Computed values

gas-phase reaction InCl3(OMe2) → InCl3 + Me2O by PBE0-D3(BJ) → In-O distance to the leaving ligand in the reactant 2.258 Å, total Wiberg-Mayer bond order to the leaving ligand 0.29, relaxed force constant of the bond that breaks 84 N/m, Bader charge on the leaving ligand in the reactant 0.07 e, electronic dissociation energy to unrelaxed fragments 113 kJ/mol
gas-phase reaction InMe2(OCH2CF3) → InMe2 + OCH2CF3 by PBE0-D3(BJ) → In-O distance to the leaving ligand in the reactant 2.038 Å, total Wiberg-Mayer bond order to the leaving ligand 0.66, relaxed force constant of the bond that breaks 216 N/m, Bader charge on the leaving ligand in the reactant -0.73 e, electronic dissociation energy to unrelaxed fragments 380 kJ/mol
gas-phase reaction InF3(OH2) → InF3 + H2O by PBE0-D3(BJ) → In-O distance to the leaving ligand in the reactant 2.261 Å, total Wiberg-Mayer bond order to the leaving ligand 0.29, relaxed force constant of the bond that breaks 86 N/m, Bader charge on the leaving ligand in the reactant 0.09 e, electronic dissociation energy to unrelaxed fragments 106 kJ/mol
gas-phase reaction In(hfac) → In + hfac, hfac: hexafluoroacetylacetonato by PBE0-D3(BJ) → In-O distance to the leaving ligand in the reactant 2.292 Å, total Wiberg-Mayer bond order to the leaving ligand 0.75, Bader charge on the leaving ligand in the reactant -0.81 e, electronic dissociation energy to unrelaxed fragments 458 kJ/mol